optB88-vdW//r2SCAN+rVV10 gives HfCl4 adsorbed on a full inhibitor layer of acetic acid (bound by AcOH + OH* → C2H3O2* + H2O; 0.7 per nm²) on methylated amorphous SiO2 with 2.8 × 10¹⁴ Si-CH3/cm² and 1.4 × 10¹⁴ OH/cm² (SiOCH model) (1.45 nm² cell) (remark: not checked against measurements; one patch of a glass that a learned potential made; the slab may have a lower form) an adsorption energy for molecular (undissociated) adsorption, negative if favorable of -1.09 eV.